## Be2TeSe (I-42d, tetragonal)
r²SCAN results
magnetization M: 0.00 μB/atom